First-principles data

formula & symmetry & case & method & net p spin on the atom (in its PAW sphere) [electrons] \\
\hline
InGaZnO4 & P2/m & Fe on Ga's site, Ga and Zn ordered in rows, charge 0, spin 5/2, about Cs symmetry, nucleus: O with 1 Fe at 1.97 Å and 3 In at 2.20 to 2.23 Å, 1.97 Å from the atom with the most spin & DFT-HSE06 & 0.098 \\